First-principles data

crystal & system & method & remark & result \\
\hline
O(2×1)/Mo(110) with threefold-hollow adsorption at θ_O = 0.5 & surface Mo atom (bonded to O, H and 10 Mo; 1.2 Å below the adsorbate-free surface's top heavy atom) beside the adsorbed product of the step MeOH → OMe* + H* (MeOH dissociates at a bond to H), θ = 0.89 nm⁻² & r2SCAN ΔSCF on r2SCAN+rVV10 geometries & the product may have lower forms & Mo 3d5/2 binding energy (referenced to the Fermi level, calibrated to one measured line) 228.11 eV; XPS chemical shift of Mo 3d5/2 from the substrate component 0.21 eV; initial-state term of ΔE$_{B}$(Mo 3d5/2) relative to the substrate line 0.31 eV; relaxation contribution to the Mo 3d5/2 chemical shift with respect to the substrate peak -0.10 eV \\
pristine Al(111) & Mo atom (in MoO2; bonded to 2 O, and to 9 Al of the surface) of the adsorbed product of the step MoO2Cl* → MoO2* + Cl* (earlier: MoO2Cl2 dissociates at its bond to Cl), θ = 0.91 nm⁻² & PBEsol ΔSCF on r2SCAN+rVV10 geometries & its lab check passed, but had no case like this; its calibration, in a metal, may not carry over; the product may have lower forms; less sure for a transition metal in a compound & Mo 3d5/2 binding energy (referenced to the Fermi level, calibrated to one measured line) 227.34 eV \\